- In₄Sb₂S₉ [No. 11]: r2SCAN+rVV10 calculated least direct gap 1.82 eV
- SrInAlTe₄ [No. 125]: r2SCAN energy of the cheapest swap of two unlike atoms 0.16 eV
- HfPdGe [No. 62], (2 1 0) slab: r2SCAN work function 4.4 eV
- Fe₂VSe₃ [No. 11]: r2SCAN volume 21 Å³/atom
- LaNi₉Si₂ [No. 141]: r2SCAN net moment 0.0 μB/atom
- Cu₄S₃I [No. 156]: r2SCAN+rVV10 volume 19 Å³/atom
- LuAlO3 [P63cm]: an estimate of Ce³⁺'s light (r2SCAN+U ΔSCF and a learned potential's force constants, scaled to measurement) estimated energy of Ce³⁺'s 5d-4f emission 2.71 eV
- Th₄Pd₁₅Zn [No. 123], interstitial boron: r2SCAN binding energy of one added B atom 0.34 eV, volume that one added B atom takes up 9.0 Å³, change of the cell's net moment with one B atom added 0.00 μB
- AsSe₂ [No. 12]: rev-vdW-DF2 energy of formation -0.1 eV/atom
- TiCo4Ge3 [P4/mmm], (101) surface: r2SCAN work function 3.9 eV
- LiMg₂Ag₂ [No. 139], (1 0 5) slab: r2SCAN work function 3.8 eV
- Ba3Te4O11 [P-1], (01-1) surface: r2SCAN+rVV10 surface energy 0.5 J/m2
- Nb₅Ga₂Sb [No. 140], (2 1 3) slab: the study of adsorption in HSE06 (starting from r2SCAN's structures) adsorption energy of O by HSE06 -2.909 eV
- FeB-type titanium monosilicide [No. 62], interstitial magnesium: r2SCAN binding energy of one added Mg atom -5.71 eV, voltage for one added Mg atom -2.85 V, volume that one added Mg atom takes up 20.2 Å³, change of the cell's net moment with one Mg atom added 0.00 μB
- Cs₂K₂Cd₃O₅ [No. 2]: HSE06 calculated band gap 2.6 eV
- InGaAsP [No. 160]: HSE06 with spin-orbit coupling excess of the least direct gap over the band gap by HSE06 with spin-orbit coupling 0.00 eV, narrowing of HSE06's band gap by spin-orbit coupling 0.12 eV
- Ca₂Cu₂Ga [No. 71], (0 1 1) slab: r2SCAN work function 2.5 eV
- Pd3Se [Cmcm], (112) surface: r2SCAN+rVV10 surface energy 1.1 J/m2
- Y₂AuTe [No. 63]: r2SCAN+rVV10 shear modulus 34 GPa, Young's modulus 89 GPa
- PbP₇ [No. 14]: r2SCAN energy of formation -0.1 eV/atom
- Ag₃Sn₂Ge₃P₆ [No. 217], interstitial oxygen: the study of a defect (r2SCAN, against HSE06's band edges) defect's formation energy in mid-gap, under the growth that favours it 1.74 eV, interstitial's formation energy in mid-gap, from its element -1.42 eV
- Mg₄TeSe₂S [No. 115], (2 0 1) slab: r2SCAN+rVV10 surface energy 0.7 J/m2
- Y2AlSi2 [Immm], elements: metals: PBEsol energy of the cheapest swap of two unlike atoms 1.10 eV
- MnGe2Se4 [C2/m]: r2SCAN+U+rVV10 volume 26 Å³/atom